{"compound": "In-Ga-Zn oxide (amorphous, 2:1:1 metal atomic ratio)", "system": "O atom (bonded to 2 In and 2 Zn at 2.09 to 2.28 Å), defect-free, quenched sample 5", "method": "r2SCAN with semicore states", "remark": "such values missed their lab check; a learned potential made the glass", "NQCC C_Q for ¹⁷O [MHz]": -4.33}
{"compound": "amorphous Si₃N₄ film surface with NH₂ and NH site densities of 4.3 and 4.3 nm⁻², respectively", "system": "reaction N-H* + Ru(tmm)(CO)3 → N-Ru(CO)3(tmm·H)* (Ru(tmm)(CO)3 = tricarbonyl(trimethylenemethane)ruthenium) at a full inhibitor layer of 2,2,6,6-tetramethyl-3,5-heptanedione (enol) (bound by Hthd + NH2* → C11H19O2* + NH3; 1.7 per nm²), less one molecule per cell,, 1.16 nm² cell, gas at 10 Pa", "method": "transition-state theory on rev-vdW-DF2//r2SCAN+rVV10", "remark": "not checked against measurements; from a constrained structure, not a true saddle; its edge-sharing tetrahedra may be unusually reactive; one patch of a glass that a learned potential made; the reference layer relaxed to a lower form; the slab has a lower form; the true top may be higher; with estimated vibrations", "Arrhenius activation energy referenced to the adsorbed state at 250 °C [eV]": 1.09, "lg(k/s⁻¹) for the reaction starting from the adsorbed state, 250 °C": 2.6, "common logarithm of the rate coefficient for the reverse process (per second) at 250 °C": 8.3, "base-10 logarithm of the per-site forward rate in s⁻¹ at 250 °C, assuming no reverse reaction": -5.8}
{"compound": "free-standing pristine h-BN monolayer with one Na adatom", "method": "RPBE on r2SCAN+rVV10 geometries", "remark": "the same calculation in r2SCAN+rVV10 missed its lab check", "E_bind at the most favourable binding site, free-atom reference, positive when bound [eV]": -0.02, "energy at the top of the pass-through barrier, relative to the atom far from the sheet [eV]": 9.03}
{"compound": "porous organosilica glass (SiCOH) with Me/Si = 2/3 (simulation cell: Si₂₇C₁₈O₄₅H₅₄)", "system": "reaction Si-CH3 + H2 → Si-H + CH4 of one molecule with one Si-CH3 bond, lowest found in a search over such bonds", "method": "r2SCAN on r2SCAN+rVV10 geometries", "remark": "the same calculation in r2SCAN+rVV10 missed its lab check on reaction energies; the glass is a bond-switching model", "reaction energy E_rxn (w.r.t. the isolated molecule and bare glass, by-product outgassed, negative if downhill) [eV]": -0.23}
{"compound": "the reaction Al(CH3CH(CH2)CH3)* + H* → Al* + CH3CH(CH3)CH3* on Al-terminated Al3Ti(110)", "method": "r2SCAN+rVV10//rev-vdW-DF2", "remark": "the same calculation in rev-vdW-DF2 missed its lab check", "activation barrier with respect to the separately adsorbed reactants [eV]": 1.80}
{"compound": "indium gallium oxide (amorphous, 1 In per 1 Ga)", "system": "In atom (bonded to 5 O at 2.12 to 2.26 Å), defect-free, quenched sample 4", "method": "DFT-r2SCAN", "remark": "such values missed their lab check, which had only other elements; a learned potential made the glass", "C_Q (e²qQ/h) of ¹¹⁵In [MHz]": 261, "asymmetry η_Q of the quadrupole coupling tensor": 0.67}
{"compound": "gaseous iPrNH2", "system": "name: isopropylamine", "method": "B2GP-PLYP-D3(BJ)//ωB97X-D3(BJ)", "vertical ionization energy [eV]": 9.40, "IE_ad [eV]": 8.63}
{"compound": "alpha-aluminum oxide", "system": "C substitutional on O, charge -1, C2 symmetry, local vibrational mode: the highest of 2", "method": "RPBE at r2SCAN's lattice", "remark": "its lab check passed, but had no case like this", "wave number within the harmonic approximation [1/cm]": 984}
{"compound": "initially bare monoclinic ZrO2(-111), after adsorbing 0.8 HCl per nm²", "system": "reaction HCl(g) → HCl(surface, split or whole), 1.33 nm² cell", "method": "rev-vdW-DF2//r2SCAN+rVV10", "remark": "not checked against measurements", "ΔE_r averaged over coverage from 0 to this value [eV]": -1.88}
{"compound": "krypton–hafnium neutral-atom pair in isolation", "system": "lowest electronic state found, positive if the Hf end is positive", "method": "scalar-relativistic r2SCAN", "dipole moment μ at an interatomic distance of 2.4 Å [D]": -3.08, "dipole moment μ at an interatomic distance of 2.6 Å [D]": -2.45, "dipole moment μ at an interatomic distance of 2.8 Å [D]": -2.06, "dipole moment μ at an interatomic distance of 3 Å [D]": -1.64, "dipole moment μ at an interatomic distance of 3.25 Å [D]": -1.16, "dipole moment μ at an interatomic distance of 3.5 Å [D]": -0.77}
{"compound": "initially clean Al(111) after adsorption of 1.2 N atoms per nm²", "system": "reaction NH3(g) → N(surface) + 3/2 H2(g), 0.83 nm² cell", "method": "rev-vdW-DF2//r2SCAN+rVV10", "remark": "r2SCAN+rVV10 missed its lab check; a rebuilt layer, which a real surface needn't reach", "ΔE_r averaged over coverage from 0 to this value [eV]": -0.40}
{"compound": "the aqueous cleavage of the Si-O bond of SiF3-OSiH3 (a cluster model of SiO2) by F⁻ with NH4⁺", "system": "3 further explicit waters, etchant at 1 mol/L, its parts already together, associative path", "method": "PBE0-D3(BJ)/SMD//B3LYP-D4", "remark": "this method missed its lab check; the change with temperature is unreliable", "log10 of the Eyring rate constant per bond (s⁻¹) at 80 °C and 1 M preassociated etchant": 6.4}
{"compound": "the bcc W(110) / 7 C atoms per nm² / fcc Cu(111) junction", "system": "listed from the bottom up, matched at 14:18 surface cells, strained by up to 1.3%, each crystal's close-packed rows turned from the last one's by 6°", "method": "r2SCAN + Landauer transport", "remark": "this method missed its lab check on sharp joins of pure metals; an idealized interface; a lower structure may exist", "RA product [fΩ m²]": 1.55, "average probability that an electron coming from the lower W is reflected [%]": 52.6, "mean electron reflectance for downward incidence from the upper Cu [%]": 65.8, "Landauer conductance per unit cross-sectional area [×10¹⁵ S/m²]": 0.3819}
{"compound": "Ge–Si oxidation by H₂SO₅(aq) in SiGe modeled as the GeH₂(SiH₃)-SiH₃ cluster", "system": "3 further explicit waters, etchant at 1 mol/L, its parts already together, one-step oxidation", "method": "PBE0-D3(BJ)/SMD//B3LYP-D4", "remark": "this method missed its lab check; the change with temperature is unreliable; ωB97M-V's barriers for Ge and SiGe are far above those from measured etch rates", "log10 of the Eyring rate constant per bond (s⁻¹) at 80 °C and 1 M preassociated etchant": -4.6, "log10 of the Eyring rate constant per bond (s⁻¹) at 130 °C and 1 M preassociated etchant": -3.5}
{"compound": "ferroelectric lithium tantalate", "space_group": "R3c, no. 161", "system": "Ru substitutional on Li", "method": "DFT-r2SCAN", "r_min(Ru–O), charge state q = +5 [Å]": 1.84, "ruthenium displacement from the lattice site in the +5 charge state [Å]": 0.22, "r_min(Ru–O), charge state q = +4 [Å]": 1.94, "ruthenium displacement from the lattice site in the +4 charge state [Å]": 0.23, "r_min(Ru–O), charge state q = +3 [Å]": 1.97, "ruthenium displacement from the lattice site in the +3 charge state [Å]": 0.27}
{"compound": "amorphous In-Zn oxide (In:Zn = 1:1)", "system": "In atom (bonded to 6 O at 2.13 to 2.28 Å), defect-free, quenched sample 4", "method": "HSE06 on r2SCAN geometries", "remark": "such values missed their lab check, which had only other elements; a learned potential made the glass; the sign means little, as η is near 1", "C_Q (e²qQ/h) of ¹¹⁵In [MHz]": 94}
{"compound": "polar orthorhombic (Pca21) HfO2 with Cd on 6.25% of the cation sites and compensating vacancies on 3.12% of the O sites", "system": "stress-free, one quasi-random Hf30Cd2O62 cell, single domain, axis 1 the long one and 3 along the polarization as counted from fluorite", "method": "DFT (LDA)", "remark": "not checked against measurements", "elastic modulus C11 [GPa]": 390, "elastic modulus C22 [GPa]": 375, "elastic modulus C33 [GPa]": 380, "elastic modulus C23 [GPa]": 135, "elastic modulus C13 [GPa]": 135, "elastic modulus C12 [GPa]": 161}
{"compound": "gas-phase DI channel e⁻ + WCl₂Br → 2e⁻ + WCl₂⁺ + Br", "method": "ωB97M-V//ωB97X-D3(BJ)", "remark": "not checked against measurements", "thermodynamic threshold (T = 0 K) [eV]": 11.78}
{"compound": "chromium-doped wurtzite AlN (25% of cation sites)", "system": "stress-free, one quasi-random Al36Cr12N48 cell, uniform polarization reversal through the layered hexagonal structure", "method": "DFT (LDA)", "remark": "not checked against measurements; a structure has almost no gap, so the k-mesh may be too coarse; an electronic state is unsure; a structure wasn't relaxed in its final electronic state", "ferroelectric switching barrier [meV per formula unit]": 36.9, "end-point energy difference of the switching path (final minus initial) at fixed dopant arrangement [meV per formula unit]": 2.0}
{"compound": "gaseous Ti(O)H⁻", "system": "triplet, anion of: hydridooxotitanium", "method": "r2SCAN-D4//ωB97X-D3(BJ)", "remark": "the singlet is spin-contaminated, so the true gap is probably about twice this", "triplet-to-singlet electronic energy change [eV]": 0.12}
{"compound": "hydrogen-terminated 4H-SiC(11-20) surface", "system": "neutral N atom on C's site, 1.07 nm² cell", "method": "RPBE//r2SCAN+rVV10", "remark": "r2SCAN+rVV10 missed its lab check; may include the trapping of the dopant's carrier", "segregation energy from the fifth atomic layer to the top atomic layer (negative if favourable) [eV]": 0.27, "relative energy of the impurity in the third vs. the fifth atomic layer (negative if the third is more stable) [eV]": 0.04, "segregation energy from the fifth atomic layer to the fourth atomic layer (negative if favourable) [eV]": 0.00, "segregation energy from the fifth atomic layer to the top atomic layer, with that site's H gone to the gas as ½ H2 (negative if favourable) [eV]": -1.67}
{"compound": "Si(111):H with one H per top Si", "system": "etch step (*Si)SiBr3 + Br(g) → *Si• + SiBr4(g) (Br• breaking the last Si-Si back bond), 1.15 nm² cell", "method": "HSE06-D3(BJ)//r2SCAN+rVV10", "remark": "this method missed its lab check on barriers; a barrierless path may exist; its electronic state is in doubt; semilocal DFT tends to lower or remove radicals' barriers", "forward activation barrier starting from the adsorbed reactant [eV]": 0.61, "reverse barrier from the adsorbed products [eV]": 1.48, "maximum energy climb along the path through desorption, from any state to a later one [eV]": 0.61}
{"compound": "HfSiO₄ on (001) silicon", "system": "Si dangling bond (backed by three Si) (charge -1; 0.2 Å into the Si from the interface; nearest its centre are Si at 0.0 Å, Si at 2.4 Å and Si at 2.4 Å) in a stack", "method": "PBEsol on HSE06 geometries", "remark": "atoms' shifts narrowly missed their lab check; one small model of the interface", "initial-state Si 2p binding energy shift due to the defect, for a single atom 0.0 Å from the defect centre [eV]": -0.89, "mean initial-state Si 2p core-level shift (CLS) in binding energy due to the defect for 3 atoms at 2.4 Å from its centre [eV]": -0.41, "initial-state O 1s binding energy shift due to the defect, for a single atom 3.3 Å from the defect centre [eV]": -0.24, "initial-state O 1s binding energy shift due to the defect, for a single atom 3.7 Å from the defect centre [eV]": -0.17, "mean initial-state Si 2p core-level shift (CLS) in binding energy due to the defect for 2 atoms at 3.8 Å from its centre [eV]": -0.36, "mean initial-state Si 2p core-level shift (CLS) in binding energy due to the defect for 2 atoms at 3.9 Å from its centre [eV]": -0.30}
{"compound": "gas-phase DEA reaction MnO(OH)₂ + e⁻ → Mn(OH)₂⁻ + O", "method": "CCSD(T)//ωB97X-D3(BJ)", "remark": "not checked against measurements; some of this molecule's thresholds have a large triples correction; spin-contaminated", "thermodynamic threshold (T = 0 K) [eV]": 2.39}